First-principles data

Formula	Space group	Case	Theory	Result	expt.
monoclinic Ca4Bi3SbO14	C2/m	-	hybrid DFT (HSE06)	crystallographic density Dx 6.216 g/cc; mean NN distance 2.094 angstrom; lattice parameter along the a axis 12.93 angstrom; unit-cell parameter b 7.550 angstrom; length of lattice vector c 7.617 angstrom; ∠(a, c) of the conventional cell 125.5 deg	-
monoclinic MgZnO2	P2/m	neutral O monovacancy (V_O) (next to 5 Mg and 1 Zn), pure-element reservoirs, 32-atom supercell	r²SCAN+D4	defect formation energy 6.62 eV	-
orthorhombic CaSn2O3	Pnma	-	r²SCAN+D3(BJ)	average volume per atom 17.9 Å3/atom	-
LaYMg2Cd4	P4/mmm	-	DFT (PBEsol)	polycrystalline shear wave velocity 2.069 km/s; θD from the mean sound velocity 240.1 K	-
hexagonal SrNiCuSi	P-6m2	Au substituting for Cu (Au_Cu), sublattice concentration 1/8	r²SCAN+rVV10	density of states within about 0.4 eV of the Fermi energy 0.459 states/eV per atom	-
hexagonal Pd3Au3Ga2	P-62m	Zn substituting for Pd (Zn_Pd), sublattice concentration 1/9	DFT (PBEsol)	density of states within about 0.4 eV of the Fermi energy 0.375 states/eV per atom	-
tetragonal YTi2Ga2	I4/mmm	-	PET-OMat-S (machine-learned potential)	average volume per atom 19.8 Å3/atom	-
tetragonal InAs	P42/mnm	(001)-oriented surface, film thickness 8.6 Å	PBEsol+D3(BJ)	EA 4.26 eV	InAs (F-43m): electron affinity 4.9 eV (300 K)